Task: estimate the HISS + one-dimensional multiphonon theory with HSE06 coupling result for S on O's site next to interstitial H in beta-Ga2O3 (C2/m) (on the O site with 3 Ga neighbours at a mean 1.91 Å, net spin 1 μB at charge +2 and 0 μB at charge +1) (remark: one charge is never the lowest (negative U); the pair isn't bound at some charges; the host also self-traps holes; the repulsion is overstated; such values missed their lab check badly, and real capture can be far faster).
Answer: hole trapping cross-section at 300 K, direct multiphonon mechanism, trap charge +1 before capture 8.4e-20 cm²

Q: What does ωB97X-D3(BJ) give for the transition state of the gas-phase oxidative addition Ir(Me-amd)(CO)2 + SiH2Cl2 → Ir(Me-amd)(SiH2Cl)Cl(CO)2 (singlet path; Me-amd: N,N'-dimethylacetamidinate)?
A: The breaking silicon–chlorine bond distance is 2.23 angstrom, the Si-Cl Mayer bond order (breaking bond) is 0.81, the d(Ir–Si) of the forming bond is 2.52 angstrom, the Mayer bond index for the forming Ir-Si bond is 0.60, the d(Ir–Cl) of the forming bond is 2.50 angstrom and the Mayer bond index for the forming Ir-Cl bond is 0.36.

Task: estimate the GGA-PBEsol result for wurtzite AlN co-doped with Li (12.5% of cation sites) and Si (25% of cation sites) (stress-free, one quasi-random Al30Si12Li6N48 cell, lowest unconstrained path found for polarization reversal in 48 formula units) (remark: not checked against measurements).
Answer: ferroelectric switching barrier 85.1 meV per formula unit

Task: estimate the B2GP-PLYP-D3(BJ)//ωB97X-D3(BJ) result for the gas-phase dissociation VHEt3 → VHEt2 + C2H5 (remark: not checked against measurements).
Answer: BDE at 0 K 1.95 eV

Task: estimate the r2SCAN with HSE06 band edges result for the point defect Pb_Ti in tausonite (strontium titanate) (in the growth that favours it most, with chemical potentials relative to the elements of -1.39 eV for Pb and -8.87 eV for Ti) (remark: not converged with the cell's size; not checked against measurements).
Answer: defect formation energy at the valence band maximum (q = -1) 4.54 eV

Q: What does r2SCAN+rVV10 with HSE06 band edges give for the point defect Ni_Cd in CdTe (cadmium telluride) (with the pure elements as reservoirs) (remark: not checked against measurements)?
A: The formation energy with the Fermi level at midgap is 1.49 eV and the ground-state defect charge for E_F − E_V = E_g/2 is 0.00 e.

Task: estimate the r2SCAN on HSE06 geometries result for the N_O–N_O complex in monoclinic zirconia (charge +2, spin 1, on the O site with 3 Zr at a mean 2.09 Å and the O site with 3 Zr at a mean 2.09 Å, about C1 symmetry, nucleus: Zr with 6 O at 2.03 to 2.31 Å and 1 N at 2.35 Å, 3.13 Å from the atom with the most spin) (remark: the ground state is unsure).
Answer: quadrupolar coupling constant of ⁹¹Zr -30.0 MHz and net spin within the atom's Voronoi cell 0.054 electrons

Task: estimate the HSE06 ΔSCF on r2SCAN+rVV10 geometries result for a C atom (in C4H13N2O3Si; bonded to 2 H, N and O) of the adsorbed product of the step O-SiH(NMe2)2* + O3 → O-SiH(NMe2)(NMeCH2-OOOH)* (earlier: SiH(NMe2)3 binds at O-H and loses NMe2 as HNMe2) on (101)-oriented α-cristobalite SiO2 with a single-silanol surface concentration of 4.9 × 10¹⁴ cm⁻² (coverage 0.61 per nm²) (remark: not checked against measurements; the product may have lower forms).
Answer: C 1s core-level shift (CLS) referenced to C with 3 H and one N as bonded neighbors in the free tris(dimethylamino)silane (3DMAS) molecule 1.94 eV

Task: estimate the r²SCAN result for silicon on Al sites in the IrAl(110) / Ta-terminated WC-type TaN(0001) coincidence interface (one solute atom per 1.14 nm², matched at 9:16 surface cells, rotated by 5.9°, TaN strained by -0.4% and -4.2%) (remark: not checked against measurements; an idealized interface, with no sites tried inside the TaN).
Answer: E_seg at the most stable segregation site, relative to a substitutional site in bulk IrAl (negative if bound) -1.04 eV

Task: estimate the HISS result for an O vacancy near the interface of ZrO2/SiO2 on the Si(001) substrate (0.1 Å into the amorphous ZrO2 from interface 3, the second interface of SiO2 with ZrO2, at a site bonded to 1 Si + 2 Zr) (remark: one site in one model; one charge is only metastable; the same calculation in HSE06 missed its lab check).
Answer: thermodynamic charge-state transition energy (+1/0) from the top of the silicon valence band -0.55 eV

Q: What does r2SCAN+rVV10 on rescaled rev-vdW-DF2 geometries give for the NiSi(010) slab with one Ag atom substituted at the Ni site 5.0 Å below its Ni/Si-terminated surface (axes b < a < c) (remark: the same calculation in rev-vdW-DF2 missed its lab check on pure metals)?
A: The Ag_Ni defect formation energy (μ_Ag from solid Ag, μ_Ni from ferromagnetic bulk Ni) is 2.50 eV.

Q: What does PBEsol ΔSCF on HSE06 geometries give for an O atom (bonded to 3 Al at 1.75 to 1.97 Å; 5.6 Å into the amorphous Al2O3 from the interface) in a stack of amorphous Al2O3 film on amorphous InGa3Zn2O8 (remark: atoms' shifts narrowly missed their lab check; one small model of the interface)?
A: The ΔBE(O 1s) vs. the amorphous Al2O3 interior mean is 0.01 eV, the initial-state contribution to the O 1s core-level shift relative to the mean line inside the amorphous Al2O3 is -0.05 eV and the core-hole screening contribution to the O 1s shift with respect to the average line in the interior of the amorphous Al2O3 is 0.06 eV.

Task: estimate the HSE result for the point defect Fe_i in GaN (gallium nitride) (charge +1, 3 unpaired electrons).
Answer: Fe self-force constant along the softest principal axis 10.6 eV/Å², on-site IFC of Fe (intermediate axis) 15.0 eV/Å² and on-site spring constant k_max of iron in the direction of greatest stiffness 15.0 eV/Å²

Q: What does RPBE give for diffusion of the interstitial O along the Σ5 (310)[001] symmetric tilt grain boundary in θ-CuAl2 (remark: not checked against measurements)?
A: The migration barrier E_m, [001] direction is 0.75 eV, the migration barrier E_m, [1-30] direction is 1.98 eV, the excess migration barrier over bulk for the easiest direction is -0.32 eV and the migration barrier in the easiest direction minus the bulk's, plus the segregation energy is -0.49 eV.

Q: What does rev-vdW-DF2//r2SCAN+rVV10 give for the reaction In(CH3)2* → InCH3* + CH3* (decomposition of an adsorbed fragment; the group's CH3 moves to a surface In atom that is three or more bonds from its site, and its In atom bonds to a surface In atom that is bonded to its site) at two bonded surface atoms (In-CH3 and As-In(CH3)2) on otherwise unpassivated InAs(110) surface (1.57 nm² cell) (remark: not checked against measurements)?
A: The reaction energy (negative = exothermic) is 0.30 eV and the reaction energy into the product at the optimal site identified is 0.12 eV.

Q: What does GGA-PBEsol give for an SnS-type monolayer of Ge2STe (Ge and S above, Ge and Te below) (in a form with the polar displacement turned along the zigzag axis, on the polar form's lattice) (remark: not checked against measurements; the gap closes away from the polar form, so it's sensitive to the k-mesh)?
A: The total energy with respect to the polar structure is 104.71 meV per 4-atom cell.